| formula | space group | case | theory | remark | result |
|---|---|---|---|---|---|
| wurtzite BeO | P63mc | Ta on Be's site | DFT-r2SCAN | - | nearest-neighbor Ta-O distance (charge state -1) 2.01 Å; Ta dopant offset from the lattice site at q = -1 0.54 Å; nearest-neighbor Ta-O distance (charge state -3) 2.00 Å; Ta dopant offset from the lattice site at q = -3 0.43 Å; nearest-neighbor Ta-O distance (charge state -4) 2.01 Å; Ta dopant offset from the lattice site at q = -4 0.47 Å |
| ferroelectric orthorhombic ZrO₂ | - | Ta_Zr | DFT-r2SCAN | - | nearest-neighbor Ta-O distance (charge state 0) 1.99 Å; Ta dopant offset from the lattice site at q = 0 0.04 Å; nearest-neighbor Ta-O distance (charge state -1) 2.09 Å; Ta dopant offset from the lattice site at q = -1 0.07 Å |
| ZnInGaO4 | R3m | interstitial Ta | DD-RSH-CAM | the guest may have taken a host atom's site; this charge state isn't settled | nearest-neighbor Ta-O distance (charge state +5) 1.92 Å |
| YAG (Y3Al5O12) | Ia-3d | Ta on Al's site, on the 16a site with 6 O neighbours at a mean 1.92 Å | DD-RSH-CAM | - | nearest-neighbor Ta-O distance (charge state -1) 2.02 Å; Ta dopant offset from the lattice site at q = -1 0.24 Å; nearest-neighbor Ta-O distance (charge state -2) 2.11 Å; Ta dopant offset from the lattice site at q = -2 0.28 Å |